GaAsSe (Pnma) was studied in r2SCAN meta-GGA, where its total magnetic moment per atom equals 0.00 μB per atom.